At the DFT (PBEsol) level, wurtzite GaN with Ca on 16.7% of the cation sites and Zr on 16.7% of the cation sites ((0001) film at 0% biaxial strain, one quasi-random Ga32Ca8Zr8N48 cell) (remark: not checked against measurements) shows a k_t² of 7.4 %. At the r2SCAN+rVV10 level, w-Al0.67Sc0.33N with 8.33% As on the anion sublattice (0 GPa, Al32Sc16N44As4 quasirandom supercell, single configuration) (remark: this method missed its lab check) shows a k_t² of 8.6 %. At the DFT-LDA level, magnesium- and hafnium-codoped wurtzite GaN, with 16.7% and 16.7% of cation sites occupied, respectively ((0001) film, 0% epitaxial strain, one Ga32Mg8Hf8N48 SQS supercell) (remark: not checked against measurements) shows a k_t² of 9.5 %. According to DFT-LDA, wurtzite ZnS doped with 16.7% Cd on the cation sites (0 GPa, Zn40Cd8S48 quasirandom supercell, single configuration) (remark: not checked against measurements) has a k_t² of 0.5 %.